DFT results

CuIn3P2Te2 [P-4m2] | HSE06 hybrid DFT | computed minimum direct band gap: 0.81 eV | computed SOC-corrected band gap: 0.63 eV
YScS3 [Pnma] | HSE06 hybrid DFT | computed minimum direct band gap: 2.93 eV | computed SOC-corrected band gap: 2.71 eV
LiZnAsO4 [Pnma] | HSE06 hybrid DFT | computed minimum direct band gap: 4.81 eV | computed SOC-corrected band gap: 4.81 eV
ThSn2S4 [P2/c] | HSE06+D3 | computed minimum direct band gap: 1.98 eV | computed SOC-corrected band gap: 1.43 eV | crystallographic density D_x: 5.68 g/cc | E_hull (compound itself excluded from the hull): 115 meV per atom
Li4Sr4Ga3AlN8 [P1] | r2SCAN meta-GGA | computed minimum direct band gap: 2.62 eV
Co4B6O13 [I-43m] | HSE06 hybrid DFT | computed minimum direct band gap: 4.69 eV | crystallographic density D_x: 4.05 g/cc | E_hull (compound itself excluded from the hull): -63 meV per atom
CaLaAlTiO6 [R3] | HSE06 hybrid DFT | computed minimum direct band gap: 4.84 eV | computed SOC-corrected band gap: 4.77 eV
barium orthotitanate [Fmm2] | HSE06 hybrid DFT | computed minimum direct band gap: 3.95 eV | computed SOC-corrected band gap: 3.74 eV | crystallographic density D_x: 6.00 g/cc | E_hull (compound itself excluded from the hull): 36 meV per atom [experimental value: Ba2TiO4 (P21/c): density = 5.3 g/cm³ (pycnometric)]